H-covered Si(001)-2×1, strained by +3.0% in its plane, reaction Si3H8(g) + H* → SiH3* + Si2H6(g) (exchange with a surface group; the molecule's Si atom gives one of its own H atoms to the leaving group, and takes the surface's) at a surface Si atom, 2.51 nm² cell / rev-vdW-DF2//r2SCAN+rVV10 (remark: not checked against measurements) / transition-state energy relative to the adsorbed state: 1.76 eV / transition state energy with respect to the isolated reactants: 1.29 eV / reverse barrier from the adsorbed products: 1.80 eV / energetic span δE, max(Ej − Ei) with state j after state i, desorption included: 1.76 eV
wurtzite GaN with Si on 6.25% of the cation sites and compensating vacancies on 2.08% of the cation sites, stress-free, one quasi-random Ga44Si3N48 cell / DFT-LDA (remark: not checked against measurements) / lattice parameter a: 3.138 Å / c-axis length: 5.121 Å
amorphous Ta2O5 with 4.7 OH per nm², bis(ethylcyclopentadienyl)ruthenium adsorbed on a full inhibitor layer of trimethoxy(propyl)silane (bound by Si(nPr)(OMe)3 + H* → SiC5H13O2* + CH4O; 1.6 per nm²), less one molecule per cell,, 1.27 nm² cell / transition-state theory on r2SCAN+rVV10 (remark: not checked against measurements; one patch of a glass that a learned potential made; the slab has a lower form; with estimated vibrations) / Arrhenius activation energy Ea,des for desorption of the intact molecule, T = 250 °C: 1.05 eV / log10 of the desorption prefactor of the molecularly adsorbed species in s⁻¹ at 250 °C: 18.2 / log10(k_des/s⁻¹) for molecular desorption at 150 °C: 5.7 / log10(k_des/s⁻¹) for molecular desorption at 250 °C: 8.1 / log10(k_des/s⁻¹) for molecular desorption at 350 °C: 9.7
amorphous TiO2, one H2 molecule, at one cell's lowest site, centred 2.49 Å from the nearest atom of the undisturbed glass, closest contact H to O 2.33 Å, at rest / r2SCAN+rVV10 (remark: a learned potential made the glass) / q_Bader(molecule): 0.01 e / intramolecular bond distance: 0.748 Å / displacement of the most displaced atom of the amorphous host: 0.10 Å / glass-network distortion energy ΔE_dist: 0.04 eV